Simulation summary

Formula, Symmetry, Method, Remark, Energy difference ΔE with respect to the P4/mmm phase [meV/atom]
Y2ZnIn, "Fm-3m, no. 225", HSE06, doubtful: it includes the strain energy of another functional's geometry, 9.72
LaYAl2, "Amm2, no. 38", r²SCAN, doubtful: it includes the strain energy of another functional's geometry, 25.05
FeAu, "Pm-3m, no. 221", PET-OMat-S (machine-learned potential), not the ground state, 80.79
MgY2Ag, "Amm2, no. 38", WC, doubtful: it includes the strain energy of another functional's geometry, 86.35